First-principles data

crystal, case, functional, remark, result
stack of SiO2 on the polar faces of GaN, "interface 2, between N-face (000-1) GaN and SiO2", TASK, one small model of the interface; the same calculation in HSE06 missed its lab check, "VBO (VBM of GaN minus VBM of amorphous SiO2) 0.89 eV; CB offset for electrons in GaN at the barrier of amorphous SiO2, EC(a-SiO2) − EC(GaN) 4.50 eV"
gaseous SiMe2(tBu), name: (tert-butyl)dimethylsilicon, ωB97M-V without VV10//ωB97X-D3(BJ), -, μ_tot 0.61 D